Calculated properties

compound	case	theory	remark	energy of the transition state relative to the gas-phase reactant [eV]
dissociation of adsorbed (CH3)3CNH2 into CH3C(CH2)(CH3)NH2* and H* on Ru(0001) carrying 0.6 p-cymene per nm²	1.59 nm² cell, cymene: p-cymene	r2SCAN+rVV10//rev-vdW-DF2	the same calculation in rev-vdW-DF2 missed its lab check on clean surfaces' barriers; any barrier to entering the layer is left out	-0.78